MoOF on Mo(321); r2SCAN+rVV10//rev-vdW-DF2 (remark: the same calculation in rev-vdW-DF2 missed its lab check on binding energies); ΔG of adsorption at 200 °C and a pressure of 10 Pa, harmonic adsorbate model: -5.05 eV; ΔG of adsorption at 300 °C and a pressure of 10 Pa, harmonic adsorbate model: -4.75 eV; ΔG of adsorption at 400 °C and a pressure of 10 Pa, harmonic adsorbate model: -4.46 eV